First-principles data

crystal, space group, case, method, result
GeSiO4, P21/c, "(010) surface, 4.4 Å film", PBE0+D3(BJ), CBM depth below vacuum 4.76 eV
TaSiC2, -, "(11-20) film, thickness t ≈ 10 Å (ordered-cell indices), Nb substitution at the outermost Ta sites", r2SCAN+SOC, DOS within ~0.2 eV of E_F 0.211 states/eV per atom
wurtzite InAs, P63mc, "(10-10) surface, 14.9 Å film", DFT (PBEsol), ⟨d_NN⟩ 2.613 Å; extent of the slab's atomic coordinates along the surface normal 13.01 Å; shortest interatomic distance 2.552 Å
TiTaC2, "R-3m, #166", -, r2SCAN+SOC, DOS within ~0.2 eV of E_F 0.268 states/eV per atom
Fe2CoAu (110), "Pmmm, #47", 4.3 Å thick film, DFT-LDA, magnetic moment 1.90 Bohr magnetons per atom
tetragonal double perovskite Sr2GaSbO6 (100), -, 5.5 Å thick film, DFT (PBEsol), VBM depth below vacuum 5.36 eV
Ge4H, -, sheet, HSE06 hybrid DFT, VBM depth below vacuum 4.71 eV
MnPtSb, P42/mmc, "Cu substituting for Mn, 25% Cu", WC, DOS within ~0.4 eV of E_F 0.495 states/eV per atom; spin polarization ratio near the Fermi energy -15.24 %; net μ_spin per cell 13.29 Bohr magnetons; highest spin moment of any atom 4.003 Bohr magnetons